Computed values

- monoclinic HfO2, strontium replacing hafnium neighboring a hydrogen interstitial (Sr(Hf)–H(i)), net spin 1 μB at charge -2 and 0 μB at charge -3: DD-r²SCAN (remark: one charge is never the lowest (negative U); the pair isn't bound at some charges; one vibration describes it poorly; the host also self-traps holes; from an extrapolated curve; such barriers missed their lab check, and real ones can be far lower) classical thermal barrier for hole capture from the 1D configuration-coordinate model, starting charge state -3 0.92 eV